First-principles data

Task: estimate the HSE12s result for Al5Ni2TaTi2(100) in P4/mbm, tetragonal (8.6 Å thick layer) (remark: doubtful: it includes the strain energy of another functional's geometry).
Answer: E_surf 1.62 J/m2

Task: estimate the HSE03 result for Ca incorporated on the Lu sublattice in Lu2O7Sn2 in Fd-3m, cubic (1 of 8 replaced) (remark: doubtful).
Answer: total magnetic moment per cell 0.500 μB and largest atomic spin magnetic moment 0.047 μB

Q: What does DFT-r2SCAN give for a neutral Pt vacancy (site 2 of 3) in AsPt8Sc2 in P4/mmm, tetragonal (calculated in a cell of 33 atoms)?
A: The mean radial shift ⟨Δr⟩ of the defect's first neighbours (negative if inward) is -0.024 Å and the maximum change in position of a host atom is 0.079 Å.

Q: What does SG4 give for GaH6KNa2 in Fm-3m, cubic?
A: The cell volume per atom is 14.2 A^3/atom.